Relaxed structures from a DFT study of the etch step (*O)3SiF + HF(g) + HF(g) → (*O)2SiF2 + *OH + HF(g) (HF breaking the Si-O back bond, with a second HF as the proton's relay) on amorphous SiO2 with 4.1 F per nm²

They can include metastable forms, forms that only their symmetry keeps from distorting, and reference structures, such as a clean host or a free molecule. Many lattices were held, and may come from another functional. Learned potentials proposed many of the starting structures, and made any amorphous part.

A slab (7 F, 7 H, 54 O and 29 Si atoms), relaxed in r2SCAN+rVV10 with the first 34 atoms held:
97
Lattice="12.0481 0 0 -0.1842 12.0409 0 0 0 27.5" pbc="T T F"
H 6.495 8.504 6
H 1.397 2.37 6.221
H 5.891 4.253 6.189
H 11.44 11.547 6.236
O 0.269 11.59 6.618
O 0.771 2.226 6.933
O 8.161 3.645 7.092
H 10.634 4.226 7.212
Si 6.606 3.958 7.436
Si 6.571 8.685 7.449
Si 0.771 0.764 7.654
O 7.192 10.182 7.744
H 2.94 4.14 7.884
Si 9.444 3.98 8.027
O 5.941 2.668 8.148
O 7.549 7.546 8.092
O 5.076 8.57 8.086
O 2.237 0.405 8.21
O 6.488 5.182 8.481
O 9.145 0.083 8.704
O 11.695 0.874 8.784
O 9.067 5.368 8.81
O 3.884 10.753 8.875
O 9.703 2.679 8.951
Si 7.654 6.183 8.968
Si 7.948 10.878 9
Si 3.326 0.06 9.346
Si 10.2 1.178 9.301
Si 4.285 9.267 9.312
O 8.806 9.659 9.647
O 2.968 8.441 9.835
O 6.863 11.426 10.101
O 5.329 9.28 10.562
O 2.308 11.819 10.685
Si 2.938 4.268 9.351
O 2.957 5.867 9.497
Si 5.342 2.522 9.644
O 4.481 1.149 9.659
O 4.308 3.704 10.001
O 1.704 3.577 10.181
O 7.361 6.474 10.529
O 6.596 2.674 10.647
Si 2.859 7.023 10.591
O 10.256 1.04 10.906
Si 9.291 9.54 11.193
O 1.446 6.802 11.358
O 10.848 9.886 11.378
O 4.158 7.038 11.575
Si 1.277 3.249 11.726
Si 7.176 11.548 11.706
O 11.714 3.061 11.801
O 9.007 8.067 11.771
O 9.033 3.14 11.922
Si 4.986 8.406 11.918
Si 10.364 2.195 12.044
Si 7.495 2.568 11.989
Si 7.694 7.143 11.952
O 8.438 10.609 12.047
Si 2.062 0.28 12.151
O 7.723 0.984 12.183
O 2.041 1.904 12.243
O 0.37 11.79 12.327
O 6.426 7.989 12.509
O 1.692 4.528 12.662
Si 11.658 10.412 12.67
Si 1.23 6.08 12.796
O 6.015 11.096 12.75
O 4.023 9.247 12.903
O 8.044 6.037 13.071
O 0.625 9.223 13.069
O 6.659 3.244 13.184
O 2.807 11.615 13.274
O 11.746 6.131 13.365
O 10.405 1.474 13.488
O 2.043 7.051 13.835
O 10.675 10.852 13.891
H 7.119 3.407 14.015
Si 3.445 10.304 13.989
Si 1.311 8.438 14.32
Si 6.155 10.977 14.37
Si 10.745 0.298 14.535
Si 8.389 6.024 14.633
F 7.037 9.723 14.74
Si 11.341 6.582 14.884
O 2.379 9.489 14.919
O 4.661 10.789 14.935
O 7.042 0.221 15.029
F 8.517 4.505 15.045
O 9.752 6.798 14.976
F 0.078 0.643 15.215
O 0.1 7.937 15.291
F 7.232 6.649 15.482
O 9.621 0.266 15.682
F 11.746 5.429 15.876
Si 8.133 0.632 16.134
F 7.994 2.18 16.352
F 7.648 11.955 17.493

A slab (7 F, 7 H, 54 O and 29 Si atoms), relaxed in r2SCAN+rVV10 with the first 34 atoms held:
97
Lattice="12.0481 0 0 -0.1842 12.0409 0 0 0 27.5" pbc="T T F"
H 6.495 8.504 6
H 1.397 2.37 6.221
H 5.891 4.253 6.189
H 11.44 11.547 6.235
O 0.269 11.591 6.618
O 0.771 2.226 6.933
O 8.161 3.645 7.092
H 10.633 4.226 7.212
Si 6.606 3.958 7.436
Si 6.571 8.685 7.449
Si 0.771 0.764 7.654
O 7.192 10.182 7.743
H 2.94 4.14 7.884
Si 9.444 3.98 8.027
O 5.941 2.668 8.148
O 7.549 7.546 8.092
O 5.076 8.57 8.086
O 2.237 0.405 8.21
O 6.488 5.182 8.481
O 9.145 0.083 8.704
O 11.695 0.874 8.784
O 9.067 5.368 8.81
O 3.884 10.753 8.875
O 9.703 2.679 8.951
Si 7.654 6.183 8.968
Si 7.948 10.878 9
Si 3.326 0.06 9.347
Si 10.2 1.178 9.301
Si 4.285 9.267 9.312
O 8.806 9.659 9.647
O 2.968 8.441 9.835
O 6.863 11.426 10.101
O 5.329 9.28 10.562
O 2.308 11.819 10.685
Si 2.936 4.27 9.35
O 2.961 5.867 9.496
Si 5.336 2.52 9.636
O 4.479 1.15 9.659
O 4.305 3.703 10.005
O 1.705 3.576 10.178
O 7.36 6.489 10.524
O 6.583 2.67 10.646
Si 2.862 7.024 10.591
O 10.26 1.038 10.904
Si 9.283 9.545 11.198
O 1.451 6.801 11.356
O 10.837 9.906 11.38
O 4.164 7.033 11.572
Si 1.283 3.25 11.726
Si 7.166 11.558 11.709
O 11.723 3.063 11.799
O 9.008 8.072 11.781
O 9.038 3.14 11.868
Si 4.997 8.401 11.92
Si 10.367 2.201 12.037
Si 7.51 2.583 11.973
Si 7.707 7.128 11.963
O 8.425 10.616 12.048
Si 2.063 0.281 12.152
O 7.701 0.999 12.193
O 2.059 1.908 12.241
O 0.368 11.806 12.333
O 6.431 7.97 12.52
O 1.712 4.529 12.657
Si 11.646 10.43 12.673
Si 1.231 6.08 12.795
O 6 11.117 12.754
O 4.028 9.239 12.903
O 8.069 5.981 13.022
O 0.618 9.24 13.056
O 6.817 3.343 13.216
H 5.86 3.392 13.274
O 2.814 11.614 13.269
O 11.749 6.117 13.356
O 10.4 1.482 13.475
O 2.033 7.061 13.834
O 10.664 10.867 13.894
Si 3.441 10.295 13.986
Si 1.289 8.446 14.31
Si 6.137 11.033 14.379
Si 10.697 0.311 14.538
F 9.282 4.217 14.501
Si 8.605 5.637 14.489
F 7.073 9.826 14.767
Si 11.339 6.568 14.88
O 2.366 9.489 14.911
O 4.65 10.783 14.938
O 6.946 0.324 15.023
O 9.739 6.698 14.959
F 0.006 0.656 15.265
O 0.062 7.952 15.263
F 7.427 5.657 15.517
O 9.529 0.28 15.637
F 11.821 5.45 15.879
Si 8.07 0.749 16.097
F 8.007 2.303 16.276
F 7.753 0.086 17.482
